Simulation summary

Task: estimate the r2SCAN+rVV10 result for B20 NiSi (P213) (remark: doubtful: it includes the strain energy of another functional's geometry).
Answer: heat of formation -0.4 eV per atom
Experimentally, NiSi (Pnma) has a formation enthalpy of -89.6 kJ/mol (298 K).

Q: What does PBE+D3(BJ) give for Li2AlGa2As (P3m1) (remark: doubtful: it includes the strain energy of another functional's geometry)?
A: The heat of formation is -0.3 eV per atom.